PBE run on CdZn2O3 (Cmc21), +2% biaxial strain in the (001) plane finished: volume per atom = 14 A^3/atom
PBE+D3 run on LaCuNCl (R3m), at 6 GPa finished: volume per atom = 21 A^3/atom
PBEsol run on Mg3 Se1 Te2 (#156), +1% biaxial strain in the (0001) plane finished: strain component in the direction normal to (0001) = -0.839 %
PBE run on Cr1 Mo5 N8 Ti2 (#156), +2% biaxial strain in the (0001) plane finished: strain component in the direction normal to (0001) = -1.105 %